DFT results

tetragonal Sr2LaPd2 (No. 127) by r²SCAN -> electrons per atom (filled shells, La 5d) 2.4, band centre from the Fermi level (filled shells, La 5d) -1.59 eV, electrons per atom (filled shells, La 4f) 0.1, band centre from the Fermi level (filled shells, La 4f) -2.06 eV, electrons per atom (filled shells, Pd 4d) 9.5, band centre from the Fermi level (filled shells, Pd 4d) -2.93 eV
monoclinic La4IrPd (No. 15) by r²SCAN -> electrons per atom (filled shells, La 5d) 2.1, band centre from the Fermi level (filled shells, La 5d) -1.75 eV, electrons per atom (filled shells, La 4f) 0.2, band centre from the Fermi level (filled shells, La 4f) -2.15 eV, electrons per atom (filled shells, Ir 5d) 7.9, band centre from the Fermi level (filled shells, Ir 5d) -2.90 eV
orthorhombic Y3RhPd2InSn2 (No. 38) by r²SCAN -> electrons per atom (filled shells, In 5s) 1.1, band centre from the Fermi level (filled shells, In 5s) -5.80 eV, electrons per atom (filled shells, In 5p) 2.3, band centre from the Fermi level (filled shells, In 5p) -2.23 eV, electrons per atom (filled shells, Sn 5s) 1.3, band centre from the Fermi level (filled shells, Sn 5s) -7.80 eV
monoclinic RbSc5Te8 (No. 12) by r²SCAN+rVV10 -> electrons per atom (filled shells, Te 5p) 4.7, band centre from the valence band top (filled shells, Te 5p) -2.41 eV
triclinic KGdMo2O8 (No. 2) by r²SCAN -> electrons per atom (filled shells, K 3p) 6.0, band centre from the valence band top (filled shells, K 3p) -10.38 eV, electrons per atom (filled shells, Gd 5d) 1.1, band centre from the valence band top (filled shells, Gd 5d) -2.95 eV, electrons per atom (filled shells, Gd 4f) 7.1, band centre from the valence band top (filled shells, Gd 4f) -2.41 eV
monoclinic K2Sn3I8 (No. 12) by r²SCAN+rVV10 -> electrons per atom (filled shells, K 3p) 6.0, band centre from the valence band top (filled shells, K 3p) -13.48 eV, electrons per atom (filled shells, Sn 5s) 2.0, band centre from the valence band top (filled shells, Sn 5s) -5.26 eV, electrons per atom (filled shells, Sn 5p) 1.7, electrons per atom (filled shells, I 5p) 5.4
trigonal ScZrPd2Zn2 (No. 164) by r²SCAN -> electrons per atom (filled shells, Sc 3d) 2.0, band centre from the Fermi level (filled shells, Sc 3d) -1.89 eV, electrons per atom (filled shells, Zr 4d) 3.3, band centre from the Fermi level (filled shells, Zr 4d) -2.10 eV, electrons per atom (filled shells, Pd 4d) 9.4, band centre from the Fermi level (filled shells, Pd 4d) -3.42 eV
cubic ZrCoRhIn (No. 216) by r²SCAN -> electrons per atom (filled shells, In 5s) 1.1, band centre from the Fermi level (filled shells, In 5s) -6.64 eV, electrons per atom (filled shells, In 5p) 2.5, band centre from the Fermi level (filled shells, In 5p) -3.09 eV